{"formula": "Al1 As3 Ga3 P1", "sg": "Pmm2", "case": "(001) biaxial strain, ε = +3%", "xc": "DD-r2SCANH", "calculated E_gap [eV]": 1.52}
{"formula": "zinc tin phosphide", "sg": "P-4m2", "xc": "rVV10", "calculated E_gap [eV]": 0.52, "experiment": "ZnSnP2 (I-42d): band gap = 1.66 eV (298 K, direct)"}
{"formula": "Cu3 Sc2 Zn1", "sg": "P-3m1", "xc": "HISS+SOC", "calculated E_gap [eV]": 0.00}
{"formula": "Ba1 In2", "sg": "Imma", "case": "(001) biaxial strain, ε = -0.75%", "xc": "r2SCAN", "calculated E_gap [eV]": 0.00}